Relaxed structures from a DFT study of Si on Ga's site at the Ga core of the Frank partial of vacancy type in GaAs (F-43m)

They can include metastable forms and reference structures, such as a clean host or a free molecule. Learned potentials proposed many of the starting structures, and made any amorphous part.

The defect in the dipole's cell (As308Ga307Si, charge -1), relaxed in r2SCAN:
616
Lattice="21.3215 -21.2769 -1.8854 20.0624 21.2769 1.9412 0 0 16.0337" pbc="T T T"
Ga 26.295 -11.015 0.031
As 26.304 -8.554 0.038
Ga 28.547 -7.547 0.011
As 33.089 -7.489 0.009
Ga 7.862 -6.64 0.04
Ga 35.278 -6.271 0.04
As 28.506 -5.124 0.031
Ga 24.028 -4.511 0.047
As 7.911 -4.17 0.03
Ga 30.597 -3.869 -0.026
As 35.288 -3.742 0.035
Ga 10.274 -3.616 -0.031
Ga 3.352 -2.955 0.027
Ga 37.639 -2.853 0.045
Ga 26.533 -1.232 0.033
As 3.497 -0.47 0.04
As 37.712 -0.354 0.041
As 19.107 -18.341 0.083
Ga 21.492 -17.575 0.089
As 21.585 -15.111 0.07
Ga 23.942 -14.326 0.059
Ga 16.96 -14.081 0.072
As 23.975 -11.862 0.052
As 17.011 -11.619 0.068
Ga 19.356 -10.934 0.065
Ga 12.428 -10.401 0.074
As 19.388 -8.486 0.066
As 12.444 -7.946 0.088
Ga 21.712 -7.738 0.057
Ga 14.813 -7.387 0.06
As 21.725 -5.292 0.062
As 14.845 -4.956 0.065
Ga 17.192 -4.327 0.074
As 24.203 -2.083 0.065
As 17.246 -1.909 0.101
Ga 19.564 -1.176 0.086
Ga 12.696 -0.593 0.101
Ga 14.954 2.117 0.222
Ga 30.264 -1.623 0.671
As 12.598 1.738 0.875
Ga 9.473 7.576 1.787
As 7.359 6.191 1.939
As 14.094 7.652 1.923
As 9.533 10.032 1.877
As 16.309 11.022 1.946
Ga 11.698 11.314 1.899
As 18.638 14.32 1.949
Ga 27.459 -14.278 2.035
As 27.475 -11.776 2.041
Ga 29.684 -10.603 2.013
As 29.759 -8.143 2.03
Ga 25.151 -7.759 2.05
Ga 31.928 -6.842 2.028
As 31.92 -4.382 2.012
As 4.504 -3.835 2.029
Ga 6.891 -3.164 2.032
Ga 34.04 -2.982 2.034
As 7.17 -0.65 2.023
As 34.052 -0.301 2.028
Ga 4.811 0.321 2.019
Ga 38.952 0.453 2.043
Ga 31.914 1.139 2.02
Ga 25.307 1.934 2.048
As 4.967 2.823 2.008
Ga 7.374 3.614 2.017
As 32.191 3.584 2.021
Ga 34.576 4.069 2.015
As 25.311 4.345 2.028
As 18.539 4.521 2.047
Ga 27.66 4.908 2.015
Ga 20.829 5.299 2.03
As 34.67 6.549 2.006
As 27.727 7.347 2
As 20.847 7.739 1.993
Ga 30.101 7.867 1.999
Ga 23.162 8.474 1.996
Ga 16.339 8.581 1.962
As 30.122 10.324 1.994
As 23.188 10.919 1.979
Ga 25.527 11.599 1.985
Ga 18.613 11.864 1.961
As 25.561 14.049 1.974
Ga 20.977 15.103 1.961
As 21.045 17.564 1.953
As 22.68 -18.404 2.098
Ga 17.938 -17.49 2.087
As 25.119 -15.141 2.066
As 18.064 -15.009 2.076
Ga 20.424 -14.273 2.076
As 20.48 -11.81 2.068
As 13.545 -11.333 2.068
Ga 22.816 -11.038 2.059
Ga 15.898 -10.712 2.073
As 22.841 -8.582 2.06
As 15.922 -8.262 2.075
As 8.955 -7.567 2.052
Ga 18.271 -7.618 2.071
Ga 11.305 -6.963 2.063
As 25.133 -5.312 2.061
As 18.297 -5.182 2.077
As 11.32 -4.479 2.07
Ga 20.613 -4.449 2.068
Ga 27.395 -4.407 2.079
Ga 13.729 -4.114 2.07
As 20.71 -2.014 2.071
As 13.701 -1.719 2.079
Ga 23.032 -1.257 2.064
Ga 16.079 -1.076 2.087
As 22.993 1.173 2.054
As 16.256 1.315 2.097
Ga 18.525 2.091 2.069
Ga 13.995 5.26 2.13
As 27.56 -1.968 2.223
As 11.57 4.747 2.538
Si 29.863 -1.627 3.014
As 12.743 1.499 3.39
As 10.849 6.886 3.662
As 30.504 0.467 3.941
Ga 12.9 8.277 3.907
As 12.893 10.707 3.923
Ga 15.132 11.767 3.949
As 15.151 14.245 3.936
As 17.504 17.597 3.94
As 19.971 20.877 3.943
Ga 26.283 -11.015 4.047
As 12.445 -7.937 4.044
Ga 28.536 -7.529 4.035
As 33.085 -7.487 4.049
Ga 30.541 -3.736 3.952
As 35.284 -3.743 4.041
Ga 3.352 -2.959 4.025
As 3.501 -0.474 3.998
As 37.713 -0.356 4.044
Ga 1.162 0.398 3.991
Ga 35.359 0.505 4.008
Ga 15.041 2.11 4.032
As 8.553 2.617 4.045
As 35.622 3.044 4.018
Ga 3.748 3.658 3.994
As 28.738 4.079 4.038
As 21.917 4.448 4.041
Ga 31.116 4.5 4.041
Ga 24.227 5.181 4.046
Ga 17.434 5.344 4.049
As 31.203 6.953 4.017
Ga 33.572 7.483 4.016
As 24.273 7.614 4
As 17.44 7.777 3.987
Ga 26.614 8.265 3.983
Ga 19.737 8.583 3.997
As 26.641 10.702 3.982
As 19.75 11.032 3.972
Ga 29.013 11.249 3.996
Ga 22.076 11.794 3.98
As 22.12 14.252 3.968
Ga 24.473 14.967 3.979
Ga 17.466 15.127 3.95
Ga 19.87 18.399 3.952
As 19.108 -18.343 4.095
Ga 21.494 -17.579 4.102
As 21.583 -15.115 4.083
Ga 23.939 -14.331 4.074
Ga 16.935 -14.114 4.077
As 23.968 -11.865 4.065
As 16.995 -11.646 4.073
Ga 19.342 -10.951 4.073
Ga 12.432 -10.392 4.057
As 26.3 -8.552 4.054
As 19.377 -8.502 4.073
Ga 21.701 -7.753 4.067
Ga 14.809 -7.37 4.085
Ga 7.855 -6.636 4.056
Ga 35.277 -6.27 4.051
As 21.706 -5.309 4.074
As 28.521 -5.122 4.084
As 14.835 -4.933 4.096
Ga 24.005 -4.529 4.078
Ga 17.186 -4.325 4.081
As 7.897 -4.162 4.061
Ga 37.636 -2.854 4.054
As 24.069 -2.098 4.117
As 17.243 -1.906 4.069
Ga 19.56 -1.169 4.059
Ga 12.702 -0.786 4.136
Ga 8.244 0.116 4.148
As 26.358 1.136 4.084
As 19.562 1.262 4.098
Ga 21.865 2.012 4.06
As 15.171 4.502 4.089
Ga 10.264 -3.641 4.176
Ga 26.34 -1.244 4.22
Ga 11.027 3.094 4.253
As 10.347 -1.221 4.816
Ga 28.588 1.777 4.798
Ga 9.557 7.338 5.785
As 9.596 9.885 5.829
As 7.347 6.154 5.901
As 13.997 7.519 5.94
Ga 11.693 11.302 5.934
Ga 27.494 -14.3 6.047
As 27.49 -11.793 6.037
Ga 29.718 -10.652 5.954
As 29.779 -8.174 6.005
Ga 31.874 -6.722 6.004
As 31.839 -4.193 5.988
As 4.468 -3.85 6.038
Ga 34.056 -2.954 6.036
As 34.128 -0.348 6.024
Ga 4.664 0.342 6.028
Ga 31.9 0.795 5.994
As 4.951 2.825 5.997
As 32.135 3.367 5.998
Ga 7.374 3.606 6.017
Ga 34.508 4 6.017
As 25.335 4.339 6.041
Ga 27.671 5.037 6.017
Ga 20.811 5.289 6.046
As 34.639 6.495 6.018
As 27.71 7.44 6.006
As 20.859 7.732 5.998
Ga 30.1 7.886 6.015
Ga 16.252 8.512 5.981
Ga 23.171 8.476 6.001
As 30.127 10.338 6.006
As 23.189 10.919 5.986
As 16.286 10.975 5.958
Ga 25.533 11.58 5.992
Ga 18.593 11.84 5.972
As 25.561 14.035 5.986
As 18.629 14.304 5.958
Ga 20.969 15.094 5.967
As 21.043 17.558 5.957
As 22.692 -18.404 6.109
Ga 17.928 -17.493 6.092
As 25.137 -15.143 6.074
As 18.055 -15.013 6.084
Ga 20.415 -14.277 6.083
As 20.474 -11.814 6.077
As 13.529 -11.324 6.073
Ga 22.809 -11.04 6.069
Ga 15.89 -10.736 6.077
As 22.836 -8.586 6.07
As 15.916 -8.29 6.077
Ga 25.145 -7.758 6.06
As 8.969 -7.572 6.058
Ga 18.26 -7.632 6.078
Ga 11.354 -7.091 6.075
As 25.136 -5.315 6.078
As 18.279 -5.198 6.083
As 11.405 -4.663 6.084
Ga 20.592 -4.463 6.078
Ga 27.387 -4.367 6.101
Ga 13.74 -4.011 6.102
Ga 6.834 -3.165 6.062
As 20.618 -2.028 6.089
As 13.848 -1.567 6.143
Ga 22.921 -1.263 6.098
Ga 16.197 -1.035 6.088
As 6.922 -0.634 6.083
Ga 38.958 0.451 6.05
As 22.929 1.166 6.072
As 16.055 1.367 6.138
Ga 25.212 1.911 6.08
Ga 18.388 2.106 6.086
As 18.509 4.532 6.073
Ga 13.901 5.072 6.077
As 27.637 -1.961 6.193
As 12.108 3.431 6.388
As 10.379 -1.184 7.343
Ga 28.593 1.79 7.276
As 10.704 6.865 7.841
Ga 12.836 8.194 7.939
As 12.883 10.651 7.937
As 15.147 14.239 7.946
As 17.507 17.597 7.946
Ga 26.288 -11.032 8.048
Ga 28.544 -7.609 8.03
As 33.056 -7.429 8.016
As 7.912 -4.168 8.047
Ga 30.554 -3.842 8.046
As 35.279 -3.737 8.046
Ga 10.275 -3.615 7.985
Ga 3.353 -2.956 8.043
Ga 29.477 -1.705 7.995
Ga 8.332 0.212 7.963
Ga 1.162 0.399 8.029
As 30.526 0.469 8.014
Ga 35.349 0.506 8.047
As 8.584 2.826 8.044
As 35.61 3.038 8.025
Ga 3.768 3.658 8.002
As 28.724 4.094 8.006
Ga 31.113 4.445 7.995
As 21.919 4.451 8.048
Ga 24.224 5.192 8.025
As 31.203 6.915 8.006
Ga 33.56 7.483 8.016
As 24.267 7.622 8.015
As 17.45 7.775 7.982
Ga 26.61 8.262 8.027
Ga 19.744 8.579 7.993
As 26.638 10.699 8.007
As 19.751 11.027 7.978
Ga 29.006 11.249 8.006
Ga 15.115 11.753 7.954
Ga 22.075 11.789 7.987
As 22.111 14.244 7.976
Ga 24.46 14.956 7.983
Ga 17.465 15.124 7.958
Ga 19.878 18.401 7.959
As 19.995 20.88 7.951
As 19.105 -18.344 8.097
Ga 21.49 -17.578 8.104
As 21.581 -15.115 8.086
Ga 23.938 -14.333 8.076
Ga 16.939 -14.106 8.089
As 23.969 -11.871 8.068
As 16.995 -11.641 8.085
Ga 19.341 -10.952 8.082
Ga 12.424 -10.407 8.089
As 26.293 -8.578 8.056
As 19.371 -8.504 8.082
As 12.439 -7.951 8.104
Ga 21.693 -7.757 8.076
Ga 14.807 -7.393 8.076
Ga 7.862 -6.638 8.057
Ga 35.27 -6.261 8.056
As 21.692 -5.316 8.083
As 28.528 -5.211 8.059
As 14.837 -4.962 8.081
Ga 23.989 -4.538 8.08
Ga 17.182 -4.332 8.089
Ga 37.635 -2.855 8.058
As 24.014 -2.109 8.11
As 17.215 -1.913 8.114
Ga 26.287 -1.292 8.099
Ga 19.521 -1.172 8.1
Ga 12.701 -0.594 8.116
As 3.498 -0.47 8.056
As 37.707 -0.357 8.054
As 26.38 1.108 8.057
As 19.557 1.258 8.065
Ga 21.855 2.017 8.073
As 15.114 4.516 8.121
Ga 17.391 5.344 8.084
Ga 14.957 2.112 8.239
Ga 10.73 4.361 8.16
As 12.6 1.736 8.892
Ga 9.475 7.577 9.8
As 14.099 7.646 9.941
As 9.535 10.035 9.887
Ga 11.683 11.354 9.911
Ga 29.692 -10.621 10.03
As 29.769 -8.165 10.048
Ga 31.901 -6.78 10.045
As 31.898 -4.278 10.032
As 4.505 -3.835 10.045
Ga 6.892 -3.164 10.049
Ga 34.058 -2.946 10.049
As 7.172 -0.649 10.04
As 34.067 -0.316 10.045
Ga 4.812 0.321 10.035
Ga 31.86 0.964 10.026
As 4.968 2.823 10.025
As 32.149 3.455 10.02
Ga 7.374 3.614 10.033
Ga 34.531 4.02 10.028
As 25.296 4.355 10.046
Ga 27.644 4.913 10.032
As 7.36 6.191 9.954
As 34.645 6.51 10.022
As 27.722 7.35 10.015
As 20.846 7.74 10.012
Ga 30.099 7.856 10.009
Ga 23.161 8.477 10.017
Ga 16.342 8.579 9.979
As 30.119 10.316 10.007
As 23.188 10.922 9.998
As 16.312 11.021 9.963
Ga 25.528 11.599 10.001
Ga 18.616 11.862 9.978
As 25.562 14.049 9.99
As 18.64 14.319 9.966
Ga 20.978 15.102 9.978
As 21.046 17.563 9.969
As 22.678 -18.405 10.114
Ga 17.937 -17.491 10.1
As 25.118 -15.144 10.082
As 18.062 -15.011 10.092
Ga 20.422 -14.275 10.091
Ga 27.459 -14.283 10.051
As 20.479 -11.812 10.084
As 27.475 -11.784 10.058
As 13.543 -11.337 10.083
Ga 22.815 -11.04 10.075
Ga 15.895 -10.718 10.088
As 22.842 -8.583 10.075
As 15.916 -8.268 10.092
Ga 25.152 -7.754 10.062
As 8.955 -7.567 10.067
Ga 18.263 -7.625 10.087
Ga 11.305 -6.964 10.079
As 25.155 -5.307 10.069
As 18.281 -5.19 10.095
As 11.319 -4.479 10.087
Ga 20.593 -4.456 10.087
Ga 27.42 -4.365 10.054
Ga 13.728 -4.115 10.088
As 20.628 -2.019 10.097
As 27.719 -1.94 10.078
As 13.697 -1.719 10.1
Ga 22.916 -1.245 10.093
Ga 16.075 -1.078 10.113
Ga 38.952 0.452 10.056
As 22.981 1.182 10.075
As 16.254 1.313 10.118
Ga 25.301 1.947 10.059
Ga 18.522 2.091 10.093
As 18.539 4.521 10.067
Ga 13.997 5.254 10.148
Ga 20.828 5.3 10.052
As 11.57 4.748 10.554
As 12.742 1.499 11.408
As 10.848 6.888 11.678
Ga 12.897 8.283 11.913
As 12.889 10.716 11.923
As 15.149 14.247 11.947
Ga 28.522 -7.575 12.041
As 33.085 -7.484 12.04
Ga 30.57 -3.859 12.029
As 35.291 -3.743 12.05
Ga 3.352 -2.959 12.041
As 3.501 -0.474 12.014
Ga 1.161 0.398 12.007
Ga 35.37 0.508 12.037
As 35.621 3.045 12.035
Ga 3.747 3.656 12.01
Ga 31.12 4.481 12.029
As 31.205 6.939 12.02
Ga 33.57 7.479 12.027
As 24.273 7.617 12.021
As 17.442 7.776 12.005
Ga 26.613 8.267 12
Ga 19.738 8.583 12.017
As 26.641 10.704 11.999
As 19.751 11.032 11.99
Ga 29.013 11.249 12.009
Ga 15.131 11.77 11.962
Ga 22.077 11.795 11.999
As 22.121 14.252 11.986
Ga 24.474 14.967 11.996
Ga 17.466 15.127 11.964
As 17.504 17.596 11.952
Ga 19.871 18.398 11.966
As 19.971 20.876 11.958
As 19.107 -18.342 12.11
Ga 21.492 -17.58 12.118
As 21.582 -15.117 12.099
Ga 23.937 -14.336 12.09
Ga 16.949 -14.098 12.094
As 23.963 -11.872 12.081
As 17.003 -11.635 12.09
Ga 26.277 -11.03 12.063
Ga 19.348 -10.946 12.089
Ga 12.434 -10.389 12.072
As 26.286 -8.573 12.067
As 19.379 -8.498 12.089
As 12.445 -7.935 12.06
Ga 21.701 -7.752 12.08
Ga 14.81 -7.368 12.102
Ga 7.856 -6.637 12.072
Ga 35.28 -6.271 12.064
As 21.703 -5.311 12.085
As 28.517 -5.185 12.053
As 14.833 -4.932 12.115
Ga 24.002 -4.536 12.069
Ga 17.184 -4.324 12.103
As 7.897 -4.163 12.078
Ga 37.642 -2.854 12.068
As 24.041 -2.107 12.067
As 17.234 -1.906 12.103
Ga 26.315 -1.285 12.079
Ga 19.547 -1.167 12.106
As 37.72 -0.357 12.058
As 30.543 0.487 12.051
As 26.387 1.112 12.063
As 19.563 1.264 12.123
Ga 21.867 2.014 12.084
Ga 15.04 2.107 12.053
As 8.552 2.618 12.062
As 28.734 4.099 12.054
As 21.916 4.45 12.064
As 15.173 4.499 12.108
Ga 24.226 5.184 12.069
Ga 17.434 5.343 12.069
Ga 10.265 -3.64 12.194
Ga 29.529 -1.706 12.17
Ga 12.702 -0.785 12.158
Ga 8.245 0.116 12.165
Ga 11.026 3.095 12.269
As 10.347 -1.221 12.836
Ga 28.608 1.8 12.799
Ga 9.558 7.335 13.805
As 7.347 6.153 13.919
As 13.995 7.522 13.947
As 9.597 9.881 13.853
Ga 11.692 11.303 13.932
Ga 29.716 -10.651 13.98
As 29.771 -8.174 14.027
Ga 31.907 -6.801 14.037
Ga 27.399 -4.359 14.037
As 31.911 -4.306 14.018
As 27.69 -1.951 13.983
As 34.148 -0.34 14.046
Ga 4.663 0.342 14.045
Ga 31.989 0.917 14.001
As 4.95 2.825 14.014
As 32.175 3.449 14.015
Ga 7.373 3.606 14.035
Ga 34.542 4.039 14.036
Ga 27.679 5.048 14.039
As 34.657 6.524 14.035
As 27.712 7.449 14.024
As 20.859 7.732 14.018
Ga 30.104 7.889 14.019
Ga 16.251 8.513 13.996
Ga 23.172 8.476 14.022
As 30.129 10.341 14.016
As 23.19 10.919 14.005
As 16.284 10.976 13.972
Ga 25.533 11.58 14.01
Ga 18.592 11.842 13.988
As 25.561 14.035 14.003
As 18.628 14.305 13.973
Ga 20.969 15.095 13.984
As 21.043 17.559 13.973
As 22.691 -18.403 14.127
Ga 17.934 -17.487 14.111
As 25.137 -15.142 14.092
As 18.063 -15.005 14.102
Ga 20.421 -14.271 14.1
Ga 27.494 -14.3 14.066
As 20.48 -11.808 14.094
As 27.49 -11.793 14.056
As 13.539 -11.305 14.09
Ga 22.814 -11.035 14.086
Ga 15.9 -10.721 14.094
As 22.842 -8.579 14.084
As 15.926 -8.278 14.094
Ga 25.15 -7.751 14.072
As 8.97 -7.573 14.075
Ga 18.271 -7.621 14.095
Ga 11.354 -7.091 14.093
As 25.146 -5.306 14.072
As 18.292 -5.188 14.101
As 11.405 -4.663 14.102
Ga 20.608 -4.454 14.094
Ga 13.741 -4.01 14.122
As 4.467 -3.85 14.055
Ga 6.833 -3.166 14.079
Ga 34.073 -2.969 14.053
As 20.674 -2.021 14.111
Ga 22.999 -1.267 14.112
Ga 16.197 -1.034 14.121
As 6.92 -0.634 14.1
Ga 38.96 0.452 14.069
As 22.956 1.163 14.084
Ga 25.245 1.893 14.064
Ga 18.39 2.107 14.108
As 25.35 4.328 14.052
As 18.51 4.533 14.094
Ga 13.898 5.074 14.089
Ga 20.812 5.289 14.067
As 13.848 -1.566 14.168
As 16.055 1.368 14.16
As 12.106 3.433 14.403
Ga 28.629 1.809 15.275
As 10.376 -1.185 15.363
As 10.704 6.863 15.861
Ga 12.836 8.192 15.948
As 12.884 10.648 15.939
Ga 8.329 0.211 15.98
Ga 1.161 0.4 16.048
As 30.66 0.611 16.016
As 35.619 3.051 16.045
Ga 3.767 3.658 16.02
As 28.756 4.111 16.021
Ga 31.139 4.504 16.012
Ga 24.235 5.178 16.039
As 31.213 6.959 16.021
Ga 33.576 7.507 16.032
As 24.272 7.612 16.031
As 17.448 7.777 15.998
Ga 26.613 8.263 16.046
Ga 19.742 8.581 16.01
As 26.639 10.699 16.025
As 19.749 11.029 15.994
Ga 29.008 11.247 16.021
Ga 15.114 11.751 15.968
Ga 22.074 11.79 16.004
As 15.148 14.237 15.958
As 22.11 14.245 15.993
Ga 24.459 14.956 16
Ga 17.465 15.126 15.973
As 17.508 17.598 15.964
Ga 19.878 18.402 15.976
As 19.996 20.881 15.968
Ga 35.357 0.51 16.075
As 26.427 1.148 16.068
As 19.571 1.256 16.08
Ga 21.872 2.01 16.083
As 8.583 2.825 16.062
As 21.927 4.445 16.064
As 15.11 4.521 16.136
Ga 17.387 5.347 16.1
Ga 10.73 4.359 16.178
